First-principles data

GaInS2, two-dimensional crystal; HSE06@PBE (remark: doubtful); electron affinity χ 3.9 eV
AlGaIn2Sb2As2 (P1, triclinic), (2,2) superlattice; PET-OMat-S (machine-learned potential); ΔHf -0.2 eV atom⁻¹
LuYO3 (P3m1, trigonal), (1,1) superlattice; GW (G₀W₀@PBE) (remark: doubtful: the result may have an error that comes from the set-up or the analysis); calculated bandgap 4.5 eV
InS, two-dimensional crystal; HSE06@PBE; VBM depth below vacuum 6.9 eV
PtClBr, sheet, two layers, parallel, Br over Cl; r2SCAN+rVV10; density of states N(E) averaged over approximately EF ± 0.2 eV 1.996 states/eV per atom
ZrSc2As2SeS (Pmmm, orthorhombic), (1,1) superlattice; GGA-PBE; ΔHf -1.3 eV atom⁻¹
ZnMgSi2O6 (Cm, monoclinic), (1,1) superlattice; SevenNet-l3i5 (machine-learned potential); volume 10 Å^3/atom
RbCsSe (P4/nmm, tetragonal), (1,1) superlattice; PET-OMat-S (machine-learned potential); ΔHf -1.1 eV atom⁻¹
MoWSe2S2 (P-6m2, hexagonal), (2,2) superlattice; PBE+D3(BJ); maximum zone-centre vibrational frequency of the computational cell 424.1 cm^-1; harmonic average of the effective mass of holes over crystal directions 0.753 mₑ; VRH shear modulus G 45.75 GPa; Young's modulus (Voigt–Reuss–Hill average) 109.7 GPa; single-crystal elastic constant C11 219.0 GPa; single-crystal elastic constant C12 46.45 GPa
MnNiSTe (P3m1); revTPSS (remark: doubtful); net spin moment 0.8 μB per atom
In3As2Sb (P3m1, trigonal); GGA-PBEsol; ΔHf -0.1 eV atom⁻¹
CuPtCo (Imm2, orthorhombic); EAM (force field); volume 12 Å^3/atom
HfFeNi (Imma), 1 + 1 superlattice; GGA-PBE; density of states N(E) averaged over approximately EF ± 0.4 eV 1.068 states/eV per atom; DOS spin polarization near EF -35.91 %; highest spin moment of any atom 1.649 μB
Bi2SeTe2, two-dimensional crystal, bilayer, parallel stacking, Te over Te; DFT-LDA (remark: doubtful); VBM depth below vacuum 5.7 eV
A-Gd2O3; RPBE+U; CBM effective mass 0.76 mₑ
CdZn3Se2Te2 (P3m1); r²SCAN; harmonic average of the effective mass of holes over crystal directions 0.301 mₑ